Computed values

Hf on Ta's site in amorphous Ta4N5, mean over sites
functional: r2SCAN
remark: not checked against measurements; a learned potential made the glass; sites were chosen for an easy hop of the host's atom
binding energy to a neighbouring Ta vacancy (positive if they attract): 0.16 eV
barrier to hop into a neighbouring Ta vacancy: 0.71 eV
activation energy of the vacancy hop relative to Ta's own (barrier difference less binding): -0.36 eV

Nb substituting for Ta in amorphous Ru₅₀Ta₅₀, averaged over the different sites
functional: RPBE on r2SCAN geometries
remark: not checked against measurements; a learned potential made the glass; only 2 sites gave a value; sites were chosen for an easy hop of the host's atom
binding energy to a neighbouring Ta vacancy (positive if they attract): 0.01 eV
barrier to hop into a neighbouring Ta vacancy: 0.74 eV

Sn substituting for Ta in amorphous TaC, averaged over the different sites
functional: r2SCAN
remark: not checked against measurements; a learned potential made the glass; some hops don't start from their lowest state; sites were chosen for an easy hop of the host's atom
binding energy to a neighbouring Ta vacancy (positive if they attract): 0.88 eV

V substituting for Ta in amorphous Ta₃₆Si₁₄N₅₀, averaged over the different sites
functional: RPBE on r2SCAN geometries
remark: not checked against measurements; a learned potential made the glass; only 1 site gave a value; sites were chosen for an easy hop of the host's atom
binding energy to a neighbouring Ta vacancy (positive if they attract): -0.74 eV
barrier to hop into a neighbouring Ta vacancy: 0.73 eV
activation energy of the vacancy hop relative to Ta's own (barrier difference less binding): 0.45 eV

W substituting for Ta in amorphous Ta₅₀Si₂₀N₃₀, averaged over the different sites
functional: PBEsol on r2SCAN geometries
remark: not checked against measurements; a learned potential made the glass; sites were chosen for an easy hop of the host's atom
binding energy to a neighbouring Ta vacancy (positive if they attract): -0.18 eV